First-principles data

When Pb on C's site in 3C-SiC (space group F-43m) (neutral, 1e20 defects/cm³) is calculated with HSE06 (partly with r²SCAN force constants) + T-matrix and Boltzmann transport (remark: the same calculation in r2SCAN missed its lab check), the lattice thermal conductivity at 300 K (free paths limited by boundaries to 20 nm) is 29.0 W/(m K), the lattice thermal conductivity at 300 K (free paths limited by boundaries to 100 nm) is 61.8 W/(m K) and the lattice thermal conductivity at 300 K (free paths limited by boundaries to 1000 nm) is 94.7 W/(m K).